## wurtzite AlAs [P6₃mc, No. 186], substitutional tin on the arsenic site, 1 out of 18
HSEsol results
remark: doubtful
cell spin magnetic moment: 1 μB

## Ta₂NiS₅ [Cmcm, No. 63], substitutional lanthanum on the tantalum site, dopant: La, 25%
DFT (r2SCAN) results
remark: doubtful: the moment doesn't fit the electron count, so bands are partly filled on this k-mesh
cell spin magnetic moment: 0.638 μB
maximum spin magnetic moment on a single atom: 0.305 μB